8H-zinc sulfide, Bi incorporated on the S sublattice (site 1 of 4), substituted fraction x = 1/32 by CAM-B3LYP (remark: doubtful) → calculated largest energy gap near the Fermi level 1.624 eV, net μ_spin per cell 0.000 μ_B, largest atomic spin magnetic moment 0.000 μ_B; vs lab value: undoped ZnS (8H, P63mc): band gap = 3.83 eV
InGa3Sb4 (space group Pm, monoclinic), Sn incorporated on the Ga sublattice (site 2 of 3), substituted fraction x = 1/12 by r2SCAN+SOC (remark: doubtful: it includes the strain energy of another functional's geometry) → substitution energy 0.86 eV
HfPtNiIn (space group F-43m, cubic), (1 1 0) surface, slab thickness = 11.3 Å by LDA → mean density of states in a window of roughly ±0.2 eV centred on E_F 0.596 states/eV per atom
Sc2IrCu (space group P4/mmm, tetragonal), neutral Sc-on-Ir antisite defect, relative to the pure elements, supercell of 32 atoms by HSE06 (remark: doubtful: it includes the strain energy of another functional's geometry) → formation energy 3.61 eV
V2Pd (space group P4/nmm, tetragonal), neutral Pd-on-vanadium antisite defect (next to 4 Pd and 4 V), 24-atom simulation cell by r2SCAN → average nearest-neighbor outward relaxation at the defect site 0.057 Å, maximum atomic displacement in the host lattice 0.059 Å
Hg2Zn2S3Se (space group Cm), I substituting for Se, 1 in 4 by HSE06 → calculated largest energy gap near the Fermi level 1.156 eV, calculated energy gap between occupied and unoccupied states 0.000 eV
ZrTi2O6 (space group C2, monoclinic), neutral Zr-site vacancy, 36-atom simulation cell by HSE06 (remark: doubtful) → calculated largest energy gap near the Fermi level 2.188 eV
AgCu2Al (space group P4mm, tetragonal), neutral Cu-site vacancy (9-fold site), 32-atom simulation cell by HSE06 → mean density of states in a window of roughly ±0.4 eV centred on E_F 0.223 states/eV per atom